Task: estimate the TASK on r2SCAN geometries result for InAs (F-43m) with Hf on 3.12% of the In sites (5.6×10²⁰ cm⁻³) (periodic array of neutral dopants, at the undoped r2SCAN+rVV10 lattice, no spin-orbit coupling) (remark: not checked against measurements; dopant states pin the Fermi level, so the carrier count is an estimate).
Answer: mean energy of the majority-spin Hf d level in the conduction band relative to the VBM 1.78 eV, Ed,min − EV for the majority-spin Hf d level in the conduction band 1.71 eV, top of the Hf d level for majority spin inside the conduction band, VBM-referenced 1.89 eV, percent occupancy of the majority-spin Hf d resonant level in the conduction band 31 % and Hf character of the majority spin Hf d-derived conduction-band level 60 %